Fe2Pt3Ni (P2/m), (001) surface, 13.2 Å film by WC (remark: doubtful: it includes the strain energy of another functional's geometry) → surface energy 2.12 J/m²
In5GaTe6, sheet by PBEsol → energy of formation -0.27 eV per atom
Mg<sub>2</sub>CdO<sub>3</sub>(10-10) surface (P-3m1), film 10.8 angstroms in thickness by PBE0 → theoretical smallest direct gap 1.460 eV
Ge<sub>2</sub>SSe (Pmc2<sub>1</sub>), isolated sheet, 1L by HSE06@PBE → electron affinity 3.08 eV
wurtzite LiF, S<sub>F</sub>, on 1 of 18 sublattice sites by PBE+D3(BJ) → theoretical widest gap near the Fermi level 4.871 eV, theoretical gap between filled and empty levels 0.000 eV [experiment: undoped LiF (Fm-3m): band gap 14.0 eV (approximate value)]
HfTiS<sub>4</sub> (P2/m), isolated sheet, 1L by r²SCAN+D3(BJ) → electron affinity 5.66 eV
Li<sub>2</sub>TaNbO<sub>6</sub> (R3), Hf<sub>Nb</sub>, on 1 of 4 sublattice sites by PBEsol → lattice constant a 5.151 Å, lattice constant c 13.86 Å, mean distance from the doped site to its 6 nearest neighbours 2.059 Å, change in volume per atom 1.041 %
CaZrTa<sub>2</sub>O<sub>8</sub> (C2), Mo<sub>Ta</sub> (site 2 of 2), on 1 of 4 sublattice sites by HSE06@PBE → theoretical widest gap near the Fermi level 2.363 eV, theoretical gap between filled and empty levels 1.836 eV, net spin moment of the cell 1 μB, largest spin moment on one atom 0.757 μB
TaNbP<sub>2</sub>O<sub>10</sub> (P4mm), V<sub>O</sub><sup>0</sup> (site 3 of 4), simulation box of 28 atoms by LDA (remark: doubtful: the moment doesn't fit the electron count, so bands are partly filled on this k-mesh) → net spin moment of the cell 1.199 μB, largest spin moment on one atom 0.583 μB
Ge<sub>2</sub>BiSbTe<sub>2</sub>Se<sub>3</sub> (Cm) by PBEsol (remark: doubtful: the cell and its end members may not have kept one structure) → energy of mixing from Ge2BiSbTe5 and Ge2BiSbSe5 in the Cm structure 3.653 meV/atom
PbS(11-20) surface (P6<sub>3</sub>mc), film 8.2 angstroms in thickness by PET-OMat-S (machine-learned potential) → surface energy 0.27 J/m²
PtCuAl3 (P3m1) by PBEsol → density of states within about 0.4 eV of the Fermi level 0.216 states/eV per atom
GaAlN<sub>2</sub> (P3m1) by PBE (remark: doubtful: it includes the strain energy of another functional's geometry) → energy of formation -0.93 eV per atom
Tl<sub>2</sub>SbBi (P4/mmm), Se<sub>Bi</sub>, on 1 of 8 sublattice sites by PET-OMat-S (machine-learned potential) → substitution energy -0.19 eV
La2GaAlO6 (I4/m), (100) surface, 8.1 Å film by SevenNet-l3i5 (machine-learned potential) → surface energy 1.00 J/m²
tsumoite (BiTe), Pb<sub>Bi</sub> (site 1 of 3), on 1 of 18 sublattice sites by PBE+D3(BJ) → substitution energy -0.12 eV
SrSnP (P4/nmm), neutral P vacancy, 24-atom cell by PBE (remark: doubtful: the average over energy may be far from the value at the Fermi level itself, and can even change the other way) → density of states within about 0.4 eV of the Fermi level 0.242 states/eV per atom
SnPt<sub>2</sub>S<sub>6</sub> (P-31m), isolated sheet, N = 2 layers by HSE06@PBE → ionization potential 6.82 eV
Sb<sub>2</sub>SeTe<sub>2</sub> (R3m), isolated sheet, N = 3 layers by LDA (remark: doubtful) → ionization potential 5.56 eV
Sc<sub>2</sub>InAlN<sub>4</sub> (Pmm2), Cd<sub>Al</sub>, on 1 of 4 sublattice sites by PBEsol (remark: doubtful) → theoretical widest gap near the Fermi level 1.399 eV
Rh2Ni3Al10 (P4/mmm), neutral Ni-on-Rh antisite, 30-atom cell, from the pure elements by PW91 (remark: doubtful: it includes the strain energy of another functional's geometry) → defect formation energy 0.81 eV
CaMgCo4S8 (F-43m) by SCAN → volume 17.5 Å³ per atom
HfTiSi<sub>4</sub>(110) surface (F222), film 8.5 angstroms in thickness by r²SCAN → surface energy 2.20 J/m²
Nb<sub>2</sub>WMo<sub>2</sub>(101) surface (I4/mmm), film 12.6 angstroms in thickness by PBE → density of states within about 0.2 eV of the Fermi level 0.806 states/eV per atom